crystal & case & theory & length of the breaking O-H bond in the transition state [angstrom] & magnitude of the TS imaginary frequency with the slab atoms held fixed [1/cm] & transition-state net Bader charge of the adsorbate [e] & zero-point vibrational energy correction to the forward reaction barrier [eV] \\
\hline
dissociation of adsorbed H$_{2}$O into adsorbed OH and H on Ir(111) at an EtCp precoverage of 1.9 nm⁻² & 1.61 nm² cell & rev-vdW-DF2 & 1.41 & 1084 & -0.23 & -0.13 \\